We ran r²SCAN on Ti10Sn7 in P-31m and found that its formation enthalpy is -0.39 eV per atom.